Simulation summary

Crystal; Case; Theory; Remark; Result
interstitial H near the interface of pseudomorphic Al0.5Ga0.5N on GaN(0001); 2.6 Å into the Al0.5Ga0.5N from interface 2, the N face, (000-1), of GaN against Al0.5Ga0.5N, bonded to 1 Ga + 1 N at charge +1, bonded to 1 Al + 2 Ga at charge -1; HSE06; "one site in one model; one charge is only metastable; this method missed its lab check; includes rebonding"; "defect transition level above the valence band of GaN for charge 0 → +1, without lattice relaxation after the transition -0.26 eV; relaxation energy after the vertical transition from charge 0 to +1 3.84 eV; mass-weighted structural difference between the equilibrium geometries in charge states +1 and 0 6.9 amu^½ Å"
interstitial O near the interface of HfO2 on GaN(0001); 3.5 Å into the amorphous HfO2 from interface 1, the Ga face, (0001), of GaN against HfO2, bonded to 3 Hf + 1 O at charge 0, bonded to 4 Hf at charge -2; HSE06; "one site in one model; a metastable level; includes a wider rearrangement of the stack; not converged with the cell's size; this method missed its lab check; includes rebonding"; "defect transition level above the valence band of GaN for charge -1 → -2, without lattice relaxation after the transition 2.60 eV; relaxation energy after the vertical transition from charge -1 to -2 2.48 eV; mass-weighted structural difference between the equilibrium geometries in charge states -1 and -2 26.8 amu^½ Å"
Al vacancy near the interface of pseudomorphic Al0.25Ga0.75N on GaN(0001); 4.2 Å into Al0.25Ga0.75N from interface 1, Ga-face (0001) GaN against Al0.25Ga0.75N, site bonded to 4 N; HSE06; "one site in one model; this method missed its lab check; includes rebonding"; "defect transition level above the valence band of GaN for charge -2 → -3, without lattice relaxation after the transition 2.91 eV; relaxation energy after the vertical transition from charge -2 to -3 0.79 eV; defect transition level above the valence band of GaN for charge -3 → -2, without lattice relaxation after the transition 1.54 eV; relaxation energy after the vertical transition from charge -3 to -2 0.59 eV; mass-weighted structural difference between the equilibrium geometries in charge states -2 and -3 2.9 amu^½ Å"